Simulation summary

At the r²SCAN level, Y12Co6In [Im-3, no. 204] shows a mean spins by Hirshfeld partitioning (Co) of 0.89 μB.

At the r²SCAN level, the 197Au Mössbauer spectrum of Au4GeBi [F-43m, no. 216] shows a Mössbauer quadrupole splitting of gold of -2.87 mm/s, a main component Vzz of the EFG tensor at Au of -27.1 ×10²¹ V/m² and an Au-site field-gradient asymmetry parameter of 0.00.